amorphous SiO2 with 4.1 OH per nm², reaction O-H* + Hf(NMe2)4 → O-Hf(NMe2)3* + HNMe2 (Hf(NMe2)4 = tetrakis(dimethylamido)hafnium) at a full inhibitor layer of methanesulfonic acid (bound by MeSO3H + OH* → CH3SO3* + H2O; 3.4 per nm²), 1.45 nm² cell, gas at 10 Pa by transition-state theory on HSE06-D3(BJ)//r2SCAN+rVV10 (remark: not checked against measurements; from a constrained structure, not a true saddle; one patch of a glass that a learned potential made; the slab has a lower form; with estimated vibrations) -> log10 of the rate constant from the adsorbed state in s⁻¹ at 250 °C -4.7
gas-phase dissociation AlH2(iBu) → AlH2 + iBu by CCSD(T)//ωB97X-D3(BJ) (remark: not checked against measurements) -> bond dissociation energy at 0 K 3.33 eV
MgO, Zr substitutional on Mg (ZrMg) by r2SCAN with HSE06 band edges (remark: such peaks were too low in GaN) -> emission maximum assuming radiative hole capture by a center of charge +1 3.62 eV
wurtzite AlN (P63mc), interstitial C, charge +4, C3v symmetry, local vibrational mode: the 2nd highest of 2, mostly of atoms other than the defect's C by r²SCAN -> proportion of the vibrational mode's kinetic energy carried by an N neighbour 1.38 Å away from the C of the defect (greatest share of 3 such neighbours) 0.33, fraction of the mode's kinetic energy on an N atom 1.38 Å from the defect's C (2nd largest fraction among 3 such atoms) 0.33, proportion of the vibrational mode's kinetic energy carried by an N neighbour 1.38 Å away from the C of the defect (3rd greatest share of 3 such neighbours) 0.32
p(2×1)-O/Mo(110) (0.5 ML, threefold hollow), O atom (in C2F3O2; bonded to C, and to 3 Mo of the surface) of reacted CF3COOH (split into C2F3O2 (on Mo) and H (on Mo)), coverage 0.89 per nm² by r2SCAN ΔSCF on r2SCAN+rVV10 geometries (remark: not checked against measurements; other products may be lower) -> chemical shift of the oxygen 1s binding energy relative to oxygen bonded to carbon in CF3COOH vapour, corrected by adding the work function of the adsorbate-free surface -2.03 eV, O 1s initial-state shift vs. C-bound O in CF3COOH(g), adsorbate-free surface work function added 1.51 eV, final-state relaxation contribution to the O 1s chemical shift from oxygen bonded to carbon in the free CF3COOH molecule, vacuum-referenced by adding the adsorbate-free surface's work function -3.54 eV
bare Si(001)-2×1, band of the C-H stretch of CH bonded to three Si (one mode per cell) at the reacting site after the step PH3(g) → PH2* + H* (at the two atoms of one dimer (bare Si and bare C)), 2.4 nm² cell by r2SCAN+rVV10 (remark: the product may have lower forms) -> harmonic vibrational frequency 3007 cm⁻¹, ν_anh (Morse estimate) 2873 cm⁻¹, harmonic vibrational frequency upon H-to-D isotopic substitution 2206 cm⁻¹
AlAs, defect pair of an O substitutional on As and H at an interstitial site (O_As–H_i), in its lowest form at each charge by HSE06 (remark: not checked against measurements) -> ΔEf (q = 0) at a hydrostatic volume change ΔV/V0 = -1.5% -159 meV, ΔEf (q = 0) at a hydrostatic volume change ΔV/V0 = +1.5% 152 meV, ΔEf at -2% biaxial strain in the (001) plane, lowest-energy defect orientation, q = 0 -402 meV, ΔEf at +2% biaxial strain in the (001) plane, lowest-energy defect orientation, q = 0 130 meV, formation enthalpy change of the defect in charge state 0 with uniaxial loading along [110] to -1% strain, preferred orientation -111 meV, formation enthalpy change of the defect in charge state 0 with uniaxial loading along [110] to +1% strain, preferred orientation -28 meV
beta-Si3N4, O at an interstitial site (O_i), net spin 1 μB at charge -1 and 0 μB at charge -2 by r²SCAN (remark: one charge is never the lowest (negative U); such values missed their lab check) -> lattice relaxation energy in charge state -2, starting from the relaxed structure of charge state -1 2.03 eV
Cu (No. 225), P at an interstitial site (P_i), most stable site, P taken from P2 gas by r2SCAN+rVV10 on rescaled r2SCAN geometries (remark: not checked against measurements) -> dissolution energy neglecting zero-point vibrations 1.41 eV, dissolution energy with r2SCAN zero-point correction 1.45 eV
amorphous Ga-Zn oxide (Ga:Zn = 1:5), Ga atom (bonded to 4 O; 2.89 Å from the defect) at interstitial H (charge -1; as a hydroxyl; nearest metals Zn at 2.4 Å, Zn at 2.4 Å, Zn at 2.4 Å, Ga at 2.9 Å and Zn at 2.9 Å) by LAK on r2SCAN geometries (remark: such values missed their lab check; a learned potential made the glass; metals trap two of the electrons, and in HSE06 such forms are almost never as stable as charge +1) -> ⁷¹Ga NMR quadrupolar coupling parameter C_Q 14.5 MHz
amorphous In-Ga-Zn oxide (In:Ga:Zn = 3:1:2), Ga atom (bonded to 4 O at 1.81 to 1.88 Å) (the lower in coupling of 2 such), defect-free, quenched sample 7 by LAK on r2SCAN geometries (remark: such values missed their lab check; a learned potential made the glass) -> ⁷¹Ga NMR quadrupolar coupling parameter C_Q 11.4 MHz
gas-phase reaction SiHBr3 → SiBr2 + HBr by PBE0-D3(BJ) (remark: not checked against measurements) -> ΔH_298K of reaction 221.9 kJ/mol, reaction entropy at 298 K and 1 bar 155 J/(mol K)
dissociative electron attachment to gas-phase CrH2 yielding CrH⁻ + H by B2GP-PLYP-D3(BJ)//ωB97X-D3(BJ) (remark: not checked against measurements; a ground state's spin is unsure) -> 0 K thermochemical threshold energy 1.57 eV
amorphous InGaZnO4 of low density (5.24 g/cm³), O atom (bonded to 1 In, 1 Ga and 1 Zn; 3.92 Å from the defect) at interstitial H (charge -1; as H on metal; nearest metals Zn at 1.8 Å, In at 1.9 Å, In at 2.8 Å, Ga at 2.8 Å and In at 3.1 Å) by LAK on r2SCAN geometries (remark: such values missed their lab check; a learned potential made the glass; usually not the lowest form at this charge; the sign means little, as η is near 1) -> ¹⁷O QCC (C_Q) 4.16 MHz
amorphous SiBCN with 8% H (modelled as Si28B24N54C8H10), reaction Si-N + H2 → Si-H + H-N of one molecule with one Si-N bond, at one 1.77 Å bond picked as typical, with the attacked Si bonded to 4 N, and the leaving N to 1 B and 2 Si at angles of 110° and 130° to the bond by transition-state theory on r2SCAN+rVV10 (remark: not checked against measurements; the glass is a bond-switching model; this glass's gap and easiest reactions may be those of defects; may be several orders of magnitude too high; the highest of 2 saddles; the attacked bond doesn't fully break; no tunnelling or back reaction) -> intrinsic rate constant at 25 °C with the molecule in place at the bond (log10 of the value in s⁻¹) -41.1, log₁₀ of the pseudo-first-order rate constant per bond in s⁻¹, in equilibrium with gas at 1 bar and 25 °C -42.9
gas-phase reaction GeH3Cl → GeH2Cl + H by PBE0-D3(BJ) -> bond dissociation energy at 298 K (as an enthalpy) 333.5 kJ/mol, reaction entropy at 298 K and 1 bar 126 J/(mol K)
Ruddlesden-Popper Ba2ZrO4 (I4/mmm) by G0W0@PBEsol on r2SCAN+rVV10 geometries (remark: not checked against measurements; functionals give different space groups) -> computed E_gap 5.20 eV
bilayer of α-In2Se3 (fourfold side down) on α-In2Se3 (fourfold side up) in AcBbA AcCbA stacking, sites lettered from the bottom, anions in capitals by r2SCAN+rVV10 (remark: not checked against measurements) -> energy relative to AcBbA BaAcB stacking 89.80 meV per unit cell, vertical distance between the nearest atomic planes of adjacent layers 3.910 angstrom
amorphous mixed oxide of indium, gallium and zinc in the atomic proportions 4:1:1, In atom (bonded to 5 O; to 6 O without the defect; 2.83 Å from the defect) at an O vacancy holding one H (charge +1; as H on metal; the missing O was bonded to 3 In and 1 Ga; nearest metals In at 2.2 Å, In at 2.3 Å, Zn at 2.8 Å, In at 2.8 Å and Ga at 3.3 Å) by LAK on r2SCAN geometries (remark: such values missed their lab check, which had only other elements; a learned potential made the glass) -> ¹¹⁵In quadrupolar coupling constant C_Q 135 MHz
the second transition state in the aqueous cleavage of the Si-O bond of Si(OH)3-OSiH3 (a cluster model of SiO2) by acid hydrolysis with H3O⁺, 3 further explicit waters, etchant at 1 mol/L, associative path; at this point: Si-O breaks and H transfer by B3LYP-D4/C-PCM -> Si–O distance to the leaving group 1.963 angstrom, magnitude of the imaginary wavenumber 476 cm⁻¹
CH3OH* → CH2OH* + H* on the Si-terminated tetragonal MoSi2(112) surface by harmonic transition-state theory on optB88-vdW//rev-vdW-DF2 (remark: the same calculation in rev-vdW-DF2 missed its lab check on barriers) -> log10 of the forward rate coefficient in s⁻¹ at 200 °C -4.4, log10 of the forward rate coefficient in s⁻¹ at 300 °C -1.4, log10 of the forward rate coefficient in s⁻¹ at 400 °C 0.7, log₁₀(k_−1/s⁻¹), reverse step, per site with θ = 1 for each reacting adsorbate, T = 300 °C -5.6, reactive sticking coefficient at 300 °C (log10) -12.0
Cu2O(100) with 5.6 bridging OH per nm² (a model of copper's native oxide), reaction Ru(tmm)(CO)3 → Ru(tmm)(CO)2* + CO (Ru(tmm)(CO)3 = tricarbonyl(trimethylenemethane)ruthenium) at a full inhibitor layer of 3-hexyne (bound by hexyne + H* → C6H11*; 2.8 per nm²), 1.43 nm² cell by rev-vdW-DF2//r2SCAN+rVV10 (remark: not checked against measurements; a higher saddle may lie on the way; an unconfirmed saddle) -> ΔETS (vs. separated reactants) 2.42 eV, Ea from the adsorbed state 2.83 eV, ΔE‡ shift of the TS level by the inhibitor (inhibited − uninhibited, best site on each) 1.50 eV
one Sn atom on free-standing monolayer h-BN with a six-atom hole (one ring) whose 6 rim atoms each carry one H, where it lands, in a periodic sheet of 72 atoms by r2SCAN+rVV10 -> ε_HOMO relative to E_vac on the atom's side -4.02 eV, LUMO energy relative to the vacuum level on the atom's side -2.26 eV
gas-phase reaction BMe → B + Me by a collision-limit estimate on ωB97M-V//PBE0-D3(BJ) (remark: not checked against measurements) -> log10 of an upper bound on the high-pressure rate constant in s⁻¹ at 200 °C -27.2, log10 of an upper bound on the high-pressure rate constant in s⁻¹ at 300 °C -19.6, log10 of an upper bound on the high-pressure rate constant in s⁻¹ at 400 °C -14.2